Task: estimate the HSE06 on r2SCAN geometries result for an O atom (bonded to 4 In; 3.60 Å from the defect) at an O vacancy (charge 0; the missing O was bonded to 2 In and 1 Zn; nearest metals In at 1.2 Å, In at 2.1 Å, Zn at 2.2 Å, Zn at 3.1 Å and In at 3.4 Å) in amorphous In-Zn oxide (In:Zn = 5:1) (remark: such values missed their lab check; a learned potential made the glass).
Answer: ¹⁷O QCC (C_Q) 3.56 MHz

Q: What does HSE06 on r2SCAN geometries give for an O atom (bonded to 3 In and 1 Zn at 2.00 to 2.26 Å) in indium zinc oxide (amorphous, 1 In per 1 Zn) (quenched, defect-free, sample ID 5) (remark: such values missed their lab check; a learned potential made the glass)?
A: The ¹⁷O QCC (C_Q) is -2.22 MHz.

Q: What does r2SCAN meta-GGA give for an O atom (bonded to 1 In and 2 Ga; 3.27 Å from the defect) at an O vacancy with one H 3.9 Å away (charge -1; as H on metal; the missing O was bonded to 2 Ga and 1 Zn; the metals nearest to the vacant site are Ga at 1.3 Å, Ga at 2.1 Å, In at 2.1 Å, Ga at 3.3 Å and Ga at 3.4 Å) in amorphous In-Ga-Zn-O (In:Ga:Zn = 1:2:1) (remark: such values missed their lab check; a learned potential made the glass; metals trap two of the electrons, and in HSE06 such forms are almost never as stable as charge +1)?
A: The ¹⁷O QCC (C_Q) is 6.29 MHz and the asymmetry parameter η of the electric field gradient tensor is 0.43.

Task: estimate the LAK on r2SCAN geometries result for an O atom (bonded to 3 In and 1 Ga; 2.23 Å from the defect) at interstitial H (charge -1; as a hydroxyl; nearest metals Zn at 2.5 Å, Zn at 2.5 Å, In at 2.7 Å, Ga at 2.7 Å and Zn at 3.2 Å) in amorphous In-Ga-Zn-O (In:Ga:Zn = 2:1:3) (remark: such values missed their lab check; a learned potential made the glass; it may ionize in a larger cell; metals trap two of the electrons, and in HSE06 such forms are almost never as stable as charge +1; the sign means little, as η is near 1).
Answer: ¹⁷O QCC (C_Q) -2.65 MHz

Q: What does r2SCAN meta-GGA give for an O atom (bonded to 2 Ga and 1 Zn at 1.84 to 2.01 Å) in gallium zinc oxide (amorphous, 1 Ga per 1 Zn) (quenched, defect-free, sample ID 6) (remark: such values missed their lab check; a learned potential made the glass)?
A: The ¹⁷O QCC (C_Q) is 5.68 MHz and the asymmetry parameter η of the electric field gradient tensor is 0.49.

Task: estimate the HSE06 on r2SCAN geometries result for an O atom (bonded to 1 In, 1 Ga and 1 Zn; 2.84 Å from the defect) at an O vacancy holding one H (charge +1; as H on metal; the missing O was bonded to 3 Ga and 1 Zn; nearest metals Ga at 1.8 Å, Ga at 2.0 Å, Ga at 2.4 Å, Zn at 2.6 Å and Ga at 3.6 Å) in amorphous In-Ga-Zn-O (In:Ga:Zn = 1:4:1) (remark: such values missed their lab check; a learned potential made the glass).
Answer: ¹⁷O QCC (C_Q) 5.41 MHz

Q: What does r2SCAN meta-GGA give for an O atom (bonded to 1 In, 1 Ga and 1 Zn at 1.96 to 2.06 Å) in amorphous In-Ga-Zn oxide (In:Ga:Zn = 1:1:2) (defect-free, quenched sample 8) (remark: such values missed their lab check; a learned potential made the glass)?
A: The ¹⁷O QCC (C_Q) is -3.67 MHz and the asymmetry parameter η of the electric field gradient tensor is 0.79.

Task: estimate the LAK on r2SCAN geometries result for an O atom (bonded to 3 Zn; 2.77 Å from the defect) at interstitial H (charge +1; as a hydroxyl; nearest metals Ga at 2.5 Å, Zn at 2.6 Å, Zn at 2.9 Å, Zn at 2.9 Å and Zn at 3.0 Å) in gallium zinc oxide (amorphous, 1 Ga per 5 Zn) (remark: such values missed their lab check; a learned potential made the glass).
Answer: ¹⁷O QCC (C_Q) 4.33 MHz

Task: estimate the HSE06 on r2SCAN geometries result for an O atom (bonded to 3 In and 1 Ga at 1.93 to 2.25 Å) in indium gallium oxide (amorphous, 2 In per 1 Ga) (quenched, defect-free, sample ID 4) (remark: such values missed their lab check; a learned potential made the glass).
Answer: ¹⁷O QCC (C_Q) 2.33 MHz

Task: estimate the HSE06 on r2SCAN geometries result for an O atom (bonded to 2 Ga and 1 Zn; 2.69 Å from the defect) at an O vacancy (charge 0; the missing O was bonded to 3 Ga; nearest metals Ga at 1.5 Å, Ga at 1.7 Å, Ga at 2.4 Å, Ga at 3.1 Å and Ga at 3.4 Å) in gallium zinc oxide (amorphous, 5 Ga per 1 Zn) (remark: such values missed their lab check; a learned potential made the glass).
Answer: ¹⁷O QCC (C_Q) 5.33 MHz

Task: estimate the r2SCAN meta-GGA result for an O atom (bonded to 2 In and 2 Ga at 1.96 to 2.35 Å) in amorphous In-Ga-Zn oxide (In:Ga:Zn = 2:3:1) (defect-free, quenched sample 3) (remark: such values missed their lab check; a learned potential made the glass).
Answer: ¹⁷O QCC (C_Q) -3.80 MHz and asymmetry parameter η of the electric field gradient tensor 0.25

Q: What does LAK on r2SCAN geometries give for an O atom (bonded to 2 Ga and 1 Zn; 1.69 Å from the defect) at an O vacancy (charge +2; the missing O was bonded to 2 Ga and 1 Zn; nearest metals Ga at 2.0 Å, Ga at 2.4 Å, Zn at 2.9 Å, Ga at 3.0 Å and Zn at 3.7 Å) in amorphous Ga-Zn oxide (Ga:Zn = 2:1) (remark: such values missed their lab check; a learned potential made the glass; includes a lasting rearrangement of the glass)?
A: The ¹⁷O QCC (C_Q) is -6.14 MHz.

Task: estimate the r2SCAN meta-GGA result for an O atom (bonded to 2 In and 1 Ga at 1.93 to 2.16 Å) in amorphous In-Ga-Zn-O (In:Ga:Zn = 3:2:1) (quenched, defect-free, sample ID 4) (remark: such values missed their lab check; a learned potential made the glass; the sign means little, as η is near 1).
Answer: ¹⁷O QCC (C_Q) 3.86 MHz and asymmetry parameter η of the electric field gradient tensor 0.96

Task: estimate the r2SCAN meta-GGA result for an O atom (bonded to 2 In and 1 Zn; 3.42 Å from the defect) at interstitial H (charge -1; as a hydroxyl; nearest metals Zn at 2.2 Å, In at 2.3 Å, In at 2.4 Å, In at 2.6 Å and Zn at 2.7 Å) in indium zinc oxide (amorphous, 2 In per 1 Zn) (remark: such values missed their lab check; a learned potential made the glass; it may ionize in a larger cell; metals trap two of the electrons, and in HSE06 such forms are almost never as stable as charge +1; includes a lasting rearrangement of the glass).
Answer: ¹⁷O QCC (C_Q) 4.34 MHz and asymmetry parameter η of the electric field gradient tensor 0.47

Q: What does r2SCAN meta-GGA give for an O atom (bonded to 1 In and 2 Ga; to 2 In and 2 Ga without the defect; 2.55 Å from the defect) at interstitial H (charge -1; as a hydroxyl; nearest metals In at 2.5 Å, Ga at 2.6 Å, Ga at 2.6 Å, In at 3.0 Å and Ga at 3.2 Å) in indium gallium oxide (amorphous, 1 In per 5 Ga) (remark: such values missed their lab check; a learned potential made the glass; metals trap two of the electrons, and in HSE06 such forms are almost never as stable as charge +1)?
A: The ¹⁷O QCC (C_Q) is 4.09 MHz and the asymmetry parameter η of the electric field gradient tensor is 0.21.

Q: What does HSE06 on r2SCAN geometries give for an O atom (bonded to 1 Ga and 3 Zn; 2.67 Å from the defect) at an O vacancy holding one H (charge -1; as H on metal; the missing O was bonded to 4 Zn; nearest metals Zn at 1.8 Å, Zn at 1.8 Å, Zn at 2.0 Å, Zn at 2.2 Å and Ga at 3.1 Å) in amorphous Ga-Zn oxide (Ga:Zn = 1:2) (remark: such values missed their lab check; a learned potential made the glass; it may ionize in a larger cell; metals trap two of the electrons, and in HSE06 such forms are almost never as stable as charge +1)?
A: The ¹⁷O QCC (C_Q) is -4.39 MHz.

Q: What does r2SCAN meta-GGA give for an O atom (bonded to 3 In and 1 Ga at 1.87 to 2.39 Å) in indium gallium oxide (amorphous, 1 In per 1 Ga) (quenched, defect-free, sample ID 7) (remark: such values missed their lab check; a learned potential made the glass)?
A: The ¹⁷O QCC (C_Q) is -3.36 MHz and the asymmetry parameter η of the electric field gradient tensor is 0.84.

Task: estimate the HSE06 on r2SCAN geometries result for an O atom (bonded to 2 In and 2 Zn; 3.64 Å from the defect) (the higher in coupling of 2 such) at an O vacancy with one H 3.2 Å away (charge -1; as H on metal; the missing O was bonded to 1 In, 1 Ga and 1 Zn; the metals nearest to the vacant site are In at 1.7 Å, In at 2.0 Å, In at 2.3 Å, Zn at 2.3 Å and Zn at 3.7 Å) in amorphous In-Ga-Zn-O (In:Ga:Zn = 5:1:6) (remark: such values missed their lab check; a learned potential made the glass; the structure isn't a minimum in HSE06; metals trap two of the electrons, and in HSE06 such forms are almost never as stable as charge +1).
Answer: ¹⁷O QCC (C_Q) -3.39 MHz

Q: What does r2SCAN meta-GGA give for an O atom (bonded to 2 In and 1 Ga; 3.19 Å from the defect) at an O vacancy holding two H (charge 0; as two H on metals; the missing O was bonded to 2 In and 2 Ga; nearest metals Ga at 1.8 Å, In at 2.3 Å, Ga at 2.5 Å, In at 2.6 Å and Ga at 3.5 Å) in indium gallium oxide (amorphous, 3 In per 1 Ga) (remark: such values missed their lab check; a learned potential made the glass)?
A: The ¹⁷O QCC (C_Q) is 6.50 MHz and the asymmetry parameter η of the electric field gradient tensor is 0.47.

Q: What does r2SCAN meta-GGA give for an O atom (bonded to 2 Ga and 1 Zn; 3.81 Å from the defect) at an O vacancy with one H 4.0 Å away (charge -1; as H on metal; the missing O was bonded to 2 Ga and 2 Zn; the metals nearest to the vacant site are Ga at 1.3 Å, Zn at 1.8 Å, Zn at 2.0 Å, Zn at 3.1 Å and Ga at 3.6 Å) in amorphous In-Ga-Zn-O (In:Ga:Zn = 1:3:6) (remark: such values missed their lab check; a learned potential made the glass; metals trap two of the electrons, and in HSE06 such forms are almost never as stable as charge +1; includes a lasting rearrangement of the glass)?
A: The ¹⁷O QCC (C_Q) is 4.37 MHz and the asymmetry parameter η of the electric field gradient tensor is 0.84.

Task: estimate the r2SCAN meta-GGA result for an O atom (bonded to 1 In and 2 Ga; 3.63 Å from the defect) at an O vacancy holding two H (charge +2; as one H on metal and a hydroxyl; the missing O was bonded to 3 Ga; nearest metals Ga at 2.0 Å, Ga at 2.1 Å, Ga at 2.3 Å, Ga at 2.8 Å and Ga at 3.1 Å) in amorphous In-Ga oxide (In:Ga = 1:2) (remark: such values missed their lab check; a learned potential made the glass).
Answer: ¹⁷O QCC (C_Q) 4.85 MHz and asymmetry parameter η of the electric field gradient tensor 0.40

Q: What does LAK on r2SCAN geometries give for an O atom (bonded to 2 In and 1 Ga; 3.63 Å from the defect) at interstitial H (charge +1; as a hydroxyl; nearest metals In at 2.7 Å, In at 2.8 Å, In at 3.0 Å, Ga at 3.2 Å and Ga at 3.3 Å) in low-density amorphous InGaZnO₄ (5.53 g/cm³) (remark: such values missed their lab check; a learned potential made the glass; includes a lasting rearrangement of the glass)?
A: The ¹⁷O QCC (C_Q) is 4.58 MHz.

Task: estimate the LAK on r2SCAN geometries result for an O atom (bonded to 3 Ga; 3.54 Å from the defect) at interstitial H (charge -1; as a hydroxyl; nearest metals Ga at 2.4 Å, Ga at 2.6 Å, Ga at 3.0 Å, Ga at 3.4 Å and Ga at 3.4 Å) in amorphous Ga2O3 (remark: such values missed their lab check; a learned potential made the glass; metals trap two of the electrons; includes a lasting rearrangement of the glass).
Answer: ¹⁷O QCC (C_Q) 5.33 MHz

Task: estimate the HSE06 on r2SCAN geometries result for an O atom (bonded to 2 In and 1 Zn at 1.95 to 2.10 Å) in amorphous In-Zn oxide (In:Zn = 1:2) (defect-free, quenched sample 7) (remark: such values missed their lab check; a learned potential made the glass).
Answer: ¹⁷O QCC (C_Q) 5.12 MHz

Task: estimate the r2SCAN meta-GGA result for an O atom (bonded to 3 In and 1 Ga; 3.94 Å from the defect) at interstitial H (charge -1; as H on metal; nearest metals In at 1.8 Å, In at 2.0 Å, Ga at 3.2 Å, Zn at 3.3 Å and Ga at 3.5 Å) in amorphous In-Ga-Zn oxide (In:Ga:Zn = 3:1:1) (remark: such values missed their lab check; a learned potential made the glass; usually not the lowest form at this charge).
Answer: ¹⁷O QCC (C_Q) -3.31 MHz and asymmetry parameter η of the electric field gradient tensor 0.85

Q: What does r2SCAN meta-GGA give for an O atom (bonded to 4 In and 1 Zn at 2.08 to 2.53 Å) in amorphous In-Ga-Zn-O (In:Ga:Zn = 4:1:1) (quenched, defect-free, sample ID 5) (remark: such values missed their lab check; a learned potential made the glass)?
A: The ¹⁷O QCC (C_Q) is -0.96 MHz and the asymmetry parameter η of the electric field gradient tensor is 0.49.

Q: What does LAK on r2SCAN geometries give for an O atom (bonded to 4 In; 3.07 Å from the defect) at an O vacancy (charge +2; the missing O was bonded to 4 In; nearest metals In at 2.1 Å, In at 2.1 Å, In at 2.6 Å, In at 3.0 Å and In at 3.5 Å) in amorphous In₂O₃ (a-In₂O₃) (remark: such values missed their lab check; a learned potential made the glass)?
A: The ¹⁷O QCC (C_Q) is 1.75 MHz.

Q: What does r2SCAN meta-GGA give for an O atom (bonded to 2 Ga and 1 Zn; 4.00 Å from the defect) at an O vacancy holding two H (charge 0; as two H on metals; the missing O was bonded to 1 Ga and 3 Zn; nearest metals Zn at 1.7 Å, Zn at 2.0 Å, Ga at 2.3 Å, Zn at 2.9 Å and Ga at 3.2 Å) in amorphous In-Ga-Zn-O (In:Ga:Zn = 1:3:2) (remark: such values missed their lab check; a learned potential made the glass)?
A: The ¹⁷O QCC (C_Q) is 5.89 MHz and the asymmetry parameter η of the electric field gradient tensor is 0.44.

Q: What does r2SCAN meta-GGA give for an O atom (bonded to 2 In and 2 Zn; 3.79 Å from the defect) at an O vacancy with one H 2.1 Å away (charge -1; as H on metal; the missing O was bonded to 2 In and 1 Ga; the metals nearest to the vacant site are Ga at 1.5 Å, In at 1.7 Å, In at 2.3 Å, Ga at 3.8 Å and In at 3.9 Å) in amorphous In-Ga-Zn oxide (In:Ga:Zn = 2:1:1) (remark: such values missed their lab check; a learned potential made the glass; metals trap two of the electrons, and in HSE06 such forms are almost never as stable as charge +1)?
A: The ¹⁷O QCC (C_Q) is 4.31 MHz and the asymmetry parameter η of the electric field gradient tensor is 0.36.